| crystal | case | method | remark | transition level above valence band of monolayer WSe2 (+1/0) [eV] | transition level above valence band of monolayer WSe2 (0/-1) [eV] |
|---|---|---|---|---|---|
| interstitial hydrogen close to the interface of a-HfO2 on 1L WSe2 | depth 0.3 Å in 1L-WSe2 (from interface 1), 1 O neighbours at q = +1, 1 Hf neighbours at q = -1 | r²SCAN+rVV10 | one site in one model; one charge is only metastable; the same calculation in HSE06 missed its lab check | 2.73 | -0.09 |